Simulation summary

HSE06 predicts that Al5 Ga1 O9 [P3̄] has a calculated least direct gap of 7.19 eV and a calculated band gap with spin-orbit coupling of 7.17 eV.
r2SCAN+U gives Ca6 Co1 Li1 O24 Se8 [I4̄] (remark: the magnetic order is undecided) a net moment of 0.10 μB/atom.